First-principles data

AgBiO2 (space group R-3m, rhombohedral) by DFT-PBE (remark: doubtful: it includes the strain energy of another functional's geometry) → energy relative to the P4mm structure -192.9 meV/atom
rhombohedral barium titanate (space group R3m, rhombohedral) by DFT-r2SCAN (remark: doubtful: it includes the strain energy of another functional's geometry) → energy relative to the P4mm structure -0.79 meV/atom
Ba2SnTiO6 (space group Fm-3m) by rSCAN → energy relative to the P4mm structure -0.70 meV/atom
cubic lead titanate (space group Pm-3m, cubic), initial space group: Pm-3m by DFT-r2SCAN → energy relative to the P4mm structure 21.34 meV/atom
Pb2HfTiO6 (space group P4mm, tetragonal), input geometry with Cm symmetry by MACE-MPA-0 (machine-learned potential) → energy relative to the P4mm structure 0.00 meV/atom
Ba2ZrTiO6 (space group P4mm, tetragonal), input geometry with Cm symmetry by PET-OMAD-S (machine-learned potential) → energy relative to the P4mm structure 0.00 meV/atom
bismuth scandate (space group R3c, rhombohedral) by MACE-MPA-0 (machine-learned potential) → energy relative to the P4mm structure -89.20 meV/atom
cubic PbZrO3 (space group Pm-3m), started as Pmmm by DFT-PBE (remark: doubtful: it includes the strain energy of another functional's geometry) → energy relative to the P4mm structure 37.32 meV/atom
PdPtGe2 (space group Pmc21, orthorhombic) by AM05 (remark: doubtful: it includes the strain energy of another functional's geometry) → energy relative to the P4mm structure -63.10 meV/atom